Computed values

## gaseous Rh(CO)(NO), name: carbonyl(nitrosyl)rhodium
ωB97M-V//ωB97X-D3(BJ) results
Rh 4d AO contribution to the ionized MO (vertical ionization): 76 %
Rh 5s AO contribution to the ionized MO (vertical ionization): 11 %
RMS radius of the vertically ionized orbital: 1.3 Å

## methylated a-SiO2 (SiOCH model) with 2.8 Si-CH3 and 1.4 OH per nm², reaction O-H* + Ru(EtCp)(NC4H4) → O-Ru(EtCp)* + pyrrole (Ru(EtCp)(NC4H4) = (ethylcyclopentadienyl)(pyrrolyl)ruthenium) at a full inhibitor layer of bis(dimethylamino)dimethylsilane (bound by SiMe2(NMe2)2 + H* → SiC4H12N* + C2H7N; 0.7 per nm²), 1.45 nm² cell, gas at 10 Pa
transition-state theory on r2SCAN+rVV10 results
remark: not checked against measurements; from a constrained structure, not a true saddle; one patch of a glass that a learned potential made; the slab may have a lower form; the true top may be higher; with estimated vibrations
Arrhenius activation energy at 250 °C, relative to the adsorbed state: 1.20 eV
log10 of the forward prefactor in s⁻¹ at 250 °C, with the adsorbed state as the initial state: 11.8
log10 k_fwd (k_fwd in s⁻¹, adsorbed reactant) at 250 °C: 0.2
log10 k_r (reverse reaction, k_r in s⁻¹) at 250 °C: 12.3
log10 γ (γ = reaction probability per collision) at 250 °C: -14.0

## non-crystalline In–Ga–Zn oxide with [In]:[Ga]:[Zn] = 2:1:2, Zn atom (bonded to 4 O; 2.74 Å from the defect) at interstitial H (charge +1; as a hydroxyl; nearest metals In at 2.6 Å, In at 2.7 Å, Zn at 2.7 Å, Zn at 2.8 Å and Zn at 3.0 Å)
r²SCAN results
remark: not checked against measurements; a learned potential made the glass; without the cell's charged background, about 0.2 eV higher per unit of positive charge; with the core hole its sign may differ
initial-state Zn 1s core-level shift (CLS) from the mean Zn binding energy in the defect-free film: 0.17 eV
Zn 1s BE shift (initial state only, same atom, defective minus pristine): 0.06 eV

## isolated Ni adatom on an unsupported hBN monolayer
r2SCAN+rVV10 results
preferred charge state when the Fermi level lies at the middle of the band gap: 0.00 e

## gas-phase dissociative electron attachment e⁻ + Ti(OiPr)2 → Ti(OiPr) + OiPr⁻
r2SCAN-D4//ωB97X-D3(BJ) results
remark: not checked against measurements; a ground state's spin is unsure
thermochemical threshold at 0 K: 3.23 eV

## zinc blende Si0.5Ge0.5 (F-43m, No. 216), germanium-site vacancy, an ordered alloy, charge -2, spin 1, about D2d symmetry, nucleus: Si with 3 Ge at 2.43 to 2.50 Å, with the most spin, mean of 4 alike
r2SCAN on HSE06 geometries results
remark: a lower, rearranged state exists; the state is in doubt; the isotropic part lacks core polarization
²⁹Si isotropic hyperfine coupling constant: -227 MHz
²⁹Si dipolar hyperfine coupling T (A∥ = a_iso + 2T): -8.90 MHz

## Cl + Mo system (two neutral atoms in free space), lowest electronic state found
scalar-relativistic r2SCAN results
HOMO energy at 2 Å: -4.70 eV

## beta-Si3N4 (P6_3/m, No. 176), boron–carbon defect pair (B_Si–C_Si), charge 0, spin 1/2, about C1 symmetry, nucleus: N with 3 Si at 1.74 to 1.75 Å, 2.76 Å from the atom with the most spin
HSE results
¹⁴N isotropic hyperfine coupling constant: 6.54 MHz
¹⁴N anisotropic hyperfine constant b (A∥ = a + 2b): 3.93 MHz
¹⁴N nuclear quadrupole coupling constant: -1.93 MHz
quadrupolar asymmetry parameter η_Q: 0.19
spin-up minus spin-down electron count in the atom's Voronoi cell: 0.067 electrons
l = 0 projected spin population in the atom's PAW sphere: 0.003 electrons

## non-crystalline In–Ga–Zn oxide with [In]:[Ga]:[Zn] = 3:1:2, O atom (bonded to 2 Ga and 1 Zn; 3.80 Å from the defect) at interstitial H (charge +1; as a hydroxyl; nearest metals In at 2.6 Å, In at 2.7 Å, Ga at 2.9 Å, In at 3.0 Å and Ga at 3.1 Å)
LAK on r2SCAN geometries results
remark: such values missed their lab check; a learned potential made the glass
electric quadrupole coupling constant C_Q of the O-17 nucleus: -4.75 MHz

## AlCl3 adsorbed on a bare GaSb(110) slab, coverage 0.63 per nm², intact
r2SCAN+rVV10 results
remark: this method missed its lab check
adsorption energy using one-half the total energy of free Al2Cl6 as the zero: -1.08 eV

## cubic TiN (Fm-3m, No. 225), sulfur at an interstitial site, S takes a site of N and pushes that atom out, under 1 bar of S2, if no compound forms
r²SCAN results
remark: not checked against measurements; the small cell strains the interstitial, raising its energy
log10 of the equilibrium concentration of dissolved S in atoms per host atom at 100 °C: -96.0
log10 of the equilibrium concentration of dissolved S in atoms per host atom at 400 °C: -55.2
log10 of the equilibrium concentration of dissolved S in atoms per host atom at 800 °C: -36.2

## S at the Σ9 (114)[1-10] symmetric tilt grain boundary in bcc Mo, one solute atom per 0.84 nm²
RPBE results
remark: only its sign in r2SCAN was checked against measurements
change in ideal work of separation per segregant atom, Rice-Wang thermodynamic model, segregant remaining at its as-fractured site (negative if embrittling): -1.50 eV

## HF adsorbed on bare Si(111), with adatoms and rest atoms (2×2), coverage 0.65 per nm², intact
r2SCAN+rVV10 results
remark: this method missed its lab check; at best metastable, as a reacted form is lower in r2SCAN+rVV10
adsorption energy, negative when adsorption is favourable: -0.40 eV

## Mg + W system (two neutral atoms in free space), lowest electronic state found, classical scattering by the repulsive part of the potential, W striking Mg at rest, by laboratory energy
scalar-relativistic r2SCAN results
remark: not checked against measurements
nuclear stopping cross-section S_n(E) at E = 856 eV: 679 eV Å²
nuclear stopping cross-section S_n(E) at E = 2569 eV: 1200 eV Å²
nuclear stopping cross-section S_n(E) at E = 8564 eV: 2030 eV Å²
nuclear stopping cross-section S_n(E) at E = 25692 eV: 3070 eV Å²

## gas-phase reaction SiMe2(NMe2)2 + NH3 → SiMe(NH2)(NMe2)2 + CH4
transition-state theory on ωB97M-V//PBE0-D3(BJ) results
remark: not checked against measurements; the barrier from the reactants' complex may be much higher
log10 of the reaction frequency per molecule (s⁻¹) in 100 Pa of co-reactant at 200 °C: -22.2
log10 of the reaction frequency per molecule (s⁻¹) in 100 Pa of co-reactant at 300 °C: -18.0
log10 of the reaction frequency per molecule (s⁻¹) in 100 Pa of co-reactant at 400 °C: -14.9

## film of HfO2 on SiO2-covered Si(001), Si atom (bonded to 1 O at 1.64 Å and 2 Si at 2.33 to 2.34 Å; 0.0 Å from the defect's centre; 0.5 Å into the Si from the Si/SiO2 interface at the channel's lower face) at a Si dangling bond (backed by two Si and one O) (charge 0; spin moment 1 μB; 0.5 Å into the Si from the Si/SiO2 interface at the channel's lower face) in a stack
HSE results
remark: one small model of the interface
ground-state IAO charge of Si: 0.53 e

## pristine C54-TiSi2(001), tetrakis(dimethylamido)hafnium adsorbed on a full inhibitor layer of trimethoxy(propyl)silane (bound by Si(nPr)(OMe)3 → SiC5H13O2* + CH3O*; 1.3 per nm²), less one molecule per cell,, 1.57 nm² cell
optB88-vdW//r2SCAN+rVV10 results
remark: not checked against measurements; the slab has a lower form
adsorption energy for molecular (undissociated) adsorption, negative if favorable: -3.44 eV

## HF-assisted reaction of H2O with Si(OSiH3)3-F (a fluorinated SiO2 model cluster) that breaks the Si-F bond in aqueous solution, 3 further explicit waters, etchant at 1 mol/L, associative path
PBE0-D3(BJ)/SMD//B3LYP-D4 results
remark: this method missed its lab check
reactant-complex free energy at 25 °C, referenced to the free reactants: 27.6 kJ/mol
ΔG_IM relative to the sum of the isolated reactants (adduct intermediate, T = 25 °C): 68.1 kJ/mol
G(TS2) − G(separated reactants) for the Si–F bond-breaking step at 25 °C: 83.4 kJ/mol
relative free energy of the product complex (PC) at 25 °C, with the sum of the isolated reactants set to zero: 39.4 kJ/mol

## bare Ru(0001) surface, reaction MoO2Br2 → MoO2Br* + Br*, 1.01 nm² cell, gas at 10 Pa
transition-state theory on rev-vdW-DF2//r2SCAN+rVV10 results
remark: this method missed its lab check on sticking probabilities; an upper limit; no saddle was found; the adsorbed molecule has a nearly broken bond
log10 of the site-normalised net rate (s⁻¹) at 150 °C, parallel reactions not considered: 4.2
log10 of the site-normalised net rate (s⁻¹) at 250 °C, parallel reactions not considered: 4.1
log10 of the site-normalised net rate (s⁻¹) at 350 °C, parallel reactions not considered: 4.1
log10 of the site-normalised net rate (s⁻¹) at 450 °C, parallel reactions not considered: 4.1

## perovskite SrTiO3 with 2 Y for Sr and 1 Sr vacancy in 8 formula units, lowest arrangement found, stress-free, space group Pmm2, pseudocubic axes a ≤ b ≤ c
DFT-LDA results
remark: the same calculation in PBEsol on the r2SCAN+rVV10 structure missed its lab check
aa component of the electronic dielectric tensor: 6.14
ε_∞ (E ∥ b): 6.16
c-axis electronic dielectric constant: 5.31

## an isolated pair of neutral Fe and Ta atoms, lowest electronic state found, relative to the separate atoms
scalar-relativistic PBE0 results
remark: not checked against measurements
interaction potential at an internuclear distance of 0.7 Å: 672.9 eV
interaction potential at an internuclear distance of 0.8 Å: 370.2 eV
interaction potential at an internuclear distance of 0.9 Å: 209.0 eV

## the gas-phase dissociative ionization e⁻ + Ta(NtBu)H2 → TaH2 + NtBu⁺ (rearranged) + 2 e⁻
r2SCAN-D4//ωB97X-D3(BJ) results
remark: not checked against measurements; a ground state's spin is unsure
thermochemical threshold at 0 K: 12.18 eV

## amorphous In-Ga oxide (In:Ga = 1:5), O atom (bonded to 1 In and 3 Ga; 2.67 Å from the defect) at an O vacancy holding one H (charge -1; as H on metal; the missing O was bonded to 3 Ga; nearest metals Ga at 1.6 Å, In at 1.8 Å, Ga at 2.1 Å, Ga at 3.1 Å and Ga at 3.4 Å)
LAK on r2SCAN geometries results
remark: such values missed their lab check; a learned potential made the glass; metals trap two of the electrons, and in HSE06 such forms are almost never as stable as charge +1
electric quadrupole coupling constant C_Q of the O-17 nucleus: 2.12 MHz

## B1 MgO, nitrogen–sodium defect pair (N_O–Na_Mg), charge +3, C1 symmetry, atom: the defect's N, with 2 O, 3 Mg and 1 Na as neighbours
r²SCAN results
on-site IFC along the stiffest principal axis (rest of the lattice fixed): 31.7 eV/Å²
middle eigenvalue of the on-site force-constant matrix with all other atoms held fixed: 21.3 eV/Å²
on-site IFC (softest axis, other atoms fixed): 16.9 eV/Å²